| Formula | Symmetry | System | Functional | Remark | Result |
|---|---|---|---|---|---|
| Σ11 (113)[1-10] symmetric tilt grain boundary in fluorite NiSi2 | - | - | r2SCAN | - | d_min(Ni-Ni) 3.69 Å; nearest-neighbour Ni–Si spacing (minimum) 2.25 Å; d_min(Si-Si) 2.40 Å |
| (10-14) NiCl₂ surface | - | reaction Ni(PEt3)* + 2 Cl* → Ni vacancy + NiCl2(PEt3)(g) at a top Ni atom (originally bonded to 5 Cl), 1.44 nm² slab cell | rev-vdW-DF2//r2SCAN+rVV10 | not checked against measurements; a structure isn't fully relaxed; another spin state is close in energy; its electronic state is in doubt | E_des of the etch product 2.48 eV |
| titanium-doped R3m InGaZnO₄ with a dopant concentration of 3.1×10²¹ cm⁻³ (25% of the zinc sites) | - | ordered uncharged dopants in a crystal with separate gallium and zinc layers, r2SCAN-optimized lattice of the undoped material, spin-orbit effects ignored | HSE06 on r2SCAN geometries | not checked against measurements; dopant states pin the Fermi level, so the carrier count is an estimate; the valence band edge is ill-defined | mean energy of the lowest majority-spin Ti d level in the conduction band (above the valence band edge) 3.82 eV; bottom of the lowest majority-spin Ti d level in the conduction band (above the valence band edge) 3.79 eV; top of the lowest majority-spin Ti d level in the conduction band (above the valence band edge) 3.89 eV; filling fraction of the lowest majority-spin Ti d level resonant with the conduction band 100 %; share on Ti of the lowest majority-spin Ti d level in the conduction band 85 % |
| monoclinic ScAl₇N₈ | Cm | C substitutional on Al (C_{Al}), ordered alloy, 2a site coordinated by 4 N at an average distance of 1.91 Å, under the growth conditions most favorable for this defect, Δμ_C = 0 eV and Δμ_Al = -2.23 eV relative to the elemental phases | r2SCAN with HSE06 band edges | the host itself is unstable; the chemical potentials are unsure; an unsure finite-size correction; not checked against measurements | formation energy at the VBM for charge state -3 18.62 eV; formation energy at the VBM for charge state -4 24.13 eV |
| Sc-doped wurtzite AlN with Sc on 45.8% of cation sites | - | unstressed, disorder represented by a single Al₂₆Sc₂₂N₄₈ quasirandom cell | r2SCAN+rVV10 | - | cell volume normalized per cation site 23.77 Å³; c/a 1.473; u_avg (wurtzite internal parameter) 0.4080 |
| the aqueous oxidation of the Si-H bond of Si(OSiH3)(SiH3)2-H (a cluster model of silicon's native oxide) by H2O2 | - | 3 further explicit waters, etchant at 1 mol/L, multistep oxidation | ωB97M-V/C-PCM//B3LYP-D4 | this method missed its lab check | relative Gibbs energy of the pre-reactive complex (25 °C, separated reactants as zero) 35.3 kJ/mol; ΔG of the adduct intermediate with respect to the separate reactants at 25 °C 88.1 kJ/mol; ΔG(TS2) vs. separated reactants (O–H formation, Si–H and O–O scission, H transfer, 25 °C) 136.0 kJ/mol; Gibbs free energy of the product complex relative to the separated reactants at 25 °C -414.8 kJ/mol |
| In-Zn-O in the amorphous phase (In:Zn at. ratio 1:1) | - | O atom (bonded to 2 In and 2 Zn; 3.37 Å from the defect) at an O vacancy (charge 0; the missing O was bonded to 1 In and 3 Zn; nearest metals In at 1.7 Å, Zn at 1.7 Å, Zn at 1.7 Å, Zn at 2.6 Å and Zn at 3.3 Å) | LAK on r2SCAN geometries | such values missed their lab check; a learned potential made the glass | C_Q(¹⁷O) 2.43 MHz |
| bcc W | - | substitutional Sn (Sn_{W}) | PBEsol | this method missed its lab check | ΔE^f (hydrostatic, ΔV/V0 = -1.5%) 103 meV; ΔE^f (hydrostatic, ΔV/V0 = +1.5%) -105 meV; change in defect formation energy at -2% biaxial strain in the (110) plane 146 meV; change in defect formation energy at +2% biaxial strain in the (110) plane -180 meV; formation energy change ΔE_form (uniaxial stress ∥ [100], -1% strain) 22 meV; formation energy change ΔE_form (uniaxial stress ∥ [100], +1% strain) -39 meV |